- amorphous GaZnO_x (Ga/Zn = 1/2), O atom (neighbours Ga at 1.87 Å (which has 4 O), Zn at 2.00 Å (4 O), Zn at 2.05 Å (4 O), Zn at 2.13 Å (4 O)), quenched sample no. 7, free of defects: DFT (r2SCAN) (remark: not checked against measurements; a learned potential made the glass) initial-state O 1s binding-energy shift (relative to its element's mean in the defect-free film) -0.07 eV
- amorphous In-Zn oxide (In:Zn = 5:1), O atom (bonded to 1 In and 3 Zn; 3.11 Å from the defect) at an O vacancy (charge 0; the missing O was bonded to 2 In and 1 Zn; nearest metals In at 1.2 Å, In at 2.1 Å, Zn at 2.2 Å, Zn at 3.1 Å and In at 3.4 Å): DFT (r2SCAN) (remark: not checked against measurements; a learned potential made the glass; with the core hole its sign may differ) initial-state O 1s binding-energy shift (relative to its element's mean in the defect-free film) 0.45 eV, initial-state O 1s binding-energy shift (relative to the same atom without the defect) 0.17 eV